Simulation summary

DFT (r2SCAN) run on K2Ge2TaNbO10 (Pc) finished: E_f = -2.47 eV atom⁻¹
hybrid DFT (HSE06) run on Bi2OSe2 (P4/nmm, No. 129) finished: theoretical E_g (direct) = 1.13 eV
hybrid DFT (HSE06) run on antifluorite lithium telluride finished: theoretical E_g (direct) = 4.04 eV
r²SCAN+rVV10 run on KSe3 (C2) finished: bulk modulus B_0 = 14 GPa
r²SCAN, for the best-conducting or the mean polarisation run on TaNb2N4 (P4/mmm) finished: lowest plasmon excitation energy (polarization-averaged or polarized along the best-conducting direction) = 1.80 eV
phonons alone in r²SCAN, at 300 K run on Sc2O (C2/c, No. 15) finished: r2SCAN electron mean free path at room temperature = 3.7 nm
optB86b-vdW run on SiF4 (I4/mmm) finished: mass density = 3.13 g/cm³, decomposition energy (negative if stable) = 167 meV/atom; vs experiment: SiF4 (phase not stated): density 2.133 g/cm³ (90 K)
DFT (r2SCAN) run on Tl3InSb2Te2Se4 (P2/m), (102) surface finished: surface energy σ = 0.18 J m⁻²